DFT results

r²SCAN predicts that Sn in I41/amd (white-tin-type structure, in tension along [001], other stresses relaxed) (remark: past the first instability in r2SCAN) has a length of the most stretched Sn–Sn bond at 5% tensile strain of 3.351 Å, a length of the most stretched Sn–Sn bond at 7.5% tensile strain of 3.431 Å, a length of the most stretched Sn–Sn bond at 10% tensile strain of 3.511 Å, a length of the most stretched Sn–Sn bond at 12.5% tensile strain of 3.591 Å, a length of the most stretched Sn–Sn bond at 15% tensile strain of 3.670 Å and a length of the most stretched Sn–Sn bond at 17.5% tensile strain of 3.750 Å.